Computed values

Crystal & Space group & Method & Mn spin moment magnitude (with SOC) [Bohr magnetons] \\
\hline
RbMnInI4 & P21/m, #11 & r2SCAN+U+rVV10 & 4.48 \\